Computed values

We ran r²SCANh on Na3Ba2NbN4 [C2/c] and found that its formation enthalpy is -0.7 eV/atom.
When SnBi2 [R-3m] is calculated with DFT (r2SCAN), the volume per atom is 38 Å³/atom.
We ran r²SCAN+rVV10 on HgBiO2I [C2/c, no. 15] and found that its volume per atom is 23 Å³/atom.
When MnH3BO4 [P2_1, no. 4] is calculated with DFT (PBE), the energy gain of the FM state over the most stable alternative spin configuration is -186 meV per magnetic atom.